First-principles data

Q: What does DD-RSH-CAM give for an interstitial H atom in CuPt-ordered Ga₀.₅Al₀.₅As?
A: The (1+/1-) defect level above the top of the valence band is 0.97 eV and the (1+/1-) defect level below the bottom of the conduction band is 0.96 eV.

Task: estimate the HSE06 result for a N self-interstitial in In₂(CN₂)₃ (R3̄c) (remark: further charges may be stable).
Answer: (0/1-) defect level above the top of the valence band 2.20 eV, (0/1-) defect level below the bottom of the conduction band 1.17 eV, (1-/3-) defect level above the top of the valence band 3.18 eV and (1-/3-) defect level below the bottom of the conduction band 0.18 eV

Q: What does r²SCAN with HSE06 band edges give for S vacancy in Cu2MgSiSe3S (Cm)?
A: The (2+/0) defect level above the top of the valence band is 0.64 eV and the (2+/0) defect level below the bottom of the conduction band is 1.58 eV.

Task: estimate the HSE06 result for N at the S position in Sc₂S₃ (Fddd) (32h site at (0.12, 0.37, 0.21)).
Answer: (1+/1-) defect level above the top of the valence band 0.36 eV and (1+/1-) defect level below the bottom of the conduction band 1.64 eV

Task: estimate the HSE06 result for a substitutional Se atom adjacent to a substitutional B atom in Si (remark: at or just beyond a band edge in HSE06).
Answer: (0/1-) defect level above the top of the valence band 1.19 eV and (0/1-) defect level below the bottom of the conduction band -0.04 eV

Task: estimate the HSE06 result for Fe at the Mg position in clinopyroxene MgGeO₃ (C2/c) (on the 4e position, fractional coordinates 0, 0.09, 0.25).
Answer: (1+/0) defect level above the top of the valence band 2.63 eV and (1+/0) defect level below the bottom of the conduction band 1.96 eV

Q: What does DD-RSH-CAM give for an interstitial H atom in Ba₂Bi₂O₅ (P2₁/c)?
A: The (1+/1-) defect level above the top of the valence band is 3.09 eV and the (1+/1-) defect level below the bottom of the conduction band is 0.73 eV.

Q: What does DD-RSH-CAM give for Ba on the Zn site in BaZn₂(AsO₄)₂ (P2₁/c) (on the 4e position, fractional coordinates 0.43, 0.08, 0.72)?
A: The (2+/1+) defect level above the top of the valence band is 1.10 eV, the (2+/1+) defect level below the bottom of the conduction band is 6.76 eV, the (1+/0) defect level above the top of the valence band is 2.44 eV and the (1+/0) defect level below the bottom of the conduction band is 5.42 eV.